Calculated properties

diamond cubic Si, Al–N defect pair (Al_{Si}–N_{Si}), charge -1, spin 1/2, about Cs symmetry, nucleus: Si with 3 Si at 2.33 Å, with the most spin
functional: r²SCAN on HSE06 geometries
remark: the isotropic part lacks core polarization
²⁹Si isotropic hf coupling (A_xx + A_yy + A_zz)/3: -294 MHz
²⁹Si dipolar hyperfine coupling T (A∥ = a_iso + 2T): -57.6 MHz

beta-Si₃N₄, O interstitial defect (Oᵢ), charge +1, spin 1/2, about C1 symmetry, nucleus: Si with 1 O at 1.66 Å and 3 N at 1.68 to 1.70 Å, 2.73 Å from the atom with the most spin
functional: PBEsol on HSE06 geometries
remark: the isotropic part lacks core polarization
²⁹Si isotropic hf coupling (A_xx + A_yy + A_zz)/3: -38.3 MHz
²⁹Si dipolar hyperfine coupling T (A∥ = a_iso + 2T): -3.85 MHz

4H-SiC in P63mc, interstitial C next to interstitial O, 4H polytype, charge +1, spin 1/2, about Cs symmetry, nucleus: Si with 3 C at 1.72 to 1.79 Å and 1 O at 1.74 Å, 1.72 Å from the atom with the most spin
functional: HSE06
remark: the isotropic part lacks core polarization
²⁹Si isotropic hf coupling (A_xx + A_yy + A_zz)/3: 35.1 MHz
²⁹Si dipolar hyperfine coupling T (A∥ = a_iso + 2T): 1.10 MHz